First-principles data

r2SCAN+rVV10 predicts that one NH3 molecule in SiO2 in non-crystalline form (at one cell's bottleneck, in a ring of 11 Si and 11 O atoms, centred 2.2 Å from the nearest atom of the undisturbed glass, closest contact H to O 2.10 Å) (remark: a learned potential made the glass; a lower path may be missing) has a length of the hop over the barrier of 3.8 Å, a largest net move of an atom of the glass in the hop over the barrier of 0.3 Å, a barrier of that single hop from its shallower side (at coarser settings) of 0.60 eV and a barrier of that single hop from its deeper side (at coarser settings) of 1.01 eV.
r2SCAN+rVV10 predicts that one Ar atom in amorphous ZrSiO4 (at one cell's bottleneck, in a ring of 3 Zr, 3 Si and 6 O atoms, centred 0.77 Å from the nearest atom of the undisturbed glass, closest contact Ar to O 2.54 Å) (remark: a learned potential made the glass; bonds of the glass change) has a length of the hop over the barrier of 6.0 Å, a largest net move of an atom of the glass in the hop over the barrier of 0.7 Å, a barrier of that single hop from its shallower side (at coarser settings) of 2.88 eV and a barrier of that single hop from its deeper side (at coarser settings) of 3.02 eV.